With rVV10, we obtain for a neutral vacancy on the molybdenum sublattice (next to 4 S and 2 Se) in Mo₃S₇SeTi [Pm, no. 6] (24-atom cell, from the pure elements) (remark: doubtful: the cell, or its vacuum, may be too small for this result) a defect formation energy of 5.07 eV.

With HISS, we obtain for P substituting for Se in a sheet of TeSe2 (1 in 24) a computed largest gap near EF of 0.888 eV, a computed ε(lowest unoccupied) − ε(highest occupied) of 0.213 eV, a net magnetic moment of the simulation cell (spin only) of 1 Bohr magnetons and a largest on-site spin moment of 0.142 Bohr magnetons.